Computed values

At the DD-PBE0 on HSE06 geometries level, the vacancy-F pair (Va_Zr–F_O) in zircon (ZrSiO4) (charge 0, spin 1/2, about C1 symmetry, nucleus: Si with 4 O at 1.60 to 1.69 Å, 1.69 Å from the atom with the most spin) (remark: this charge is never the stable one) shows a Voronoi spin population of the atom of -0.005 electrons.
According to DD-PBE0 on HSE06 geometries, the Sc-N pair (Sc_Hf–N_O) in polar orthorhombic hafnium dioxide in Pca2_1 (charge +1, spin 1/2, on the O site with 3 Hf at a mean 2.10 Å, about C1 symmetry, nucleus: Hf with 7 O at 2.05 to 2.41 Å, 3.22 Å from the atom with the most spin) (remark: the electron may be partly the host's own) has a Voronoi spin population of the atom of 0.008 electrons.
According to HSE06, a Mn-on-Si substitution (Mn_Si) in zinc-blende SiGe (an ordered alloy, charge 0, spin 3/2, about C3v symmetry, nucleus: Ge with 3 Si at 2.37 to 2.40 Å and 1 Mn at 2.51 Å, 2.51 Å from the atom with the most spin, mean of 3 alike) (remark: may be spin-contaminated; sensitive to the k-mesh) has a Voronoi spin population of the atom of -0.208 electrons, a Ns↑ − Ns↓ in the atom's PAW sphere of -0.017 electrons, a PAW-sphere p spin population of the atom of -0.141 electrons and a d-orbital spin population in the atom's PAW sphere of 0.005 electrons.
According to r²SCAN on HSE06 geometries, the vacancy-Se pair (Va_In–Se_P) in zinc-blende indium monophosphide in F-43m (charge -1, spin 1/2, about Cs symmetry, nucleus: P with 3 In at 2.51 to 2.53 Å, 4.02 Å from the atom with the most spin, mean of 2 alike) has a Voronoi spin population of the atom of 0.029 electrons.